4H-SiC, fluorine in an interstitial position (F_i) by DD-RSH-CAM → closest fluorine–carbon distance, charge state +1 1.46 Å, closest fluorine–silicon distance, charge state -1 1.86 Å
diamond (C), fluorine in an interstitial position (F_i) by HSE06 → closest fluorine–carbon distance, charge state +1 1.32 Å, closest fluorine–carbon distance, charge state 0 1.26 Å, closest fluorine–carbon distance, charge state -1 1.25 Å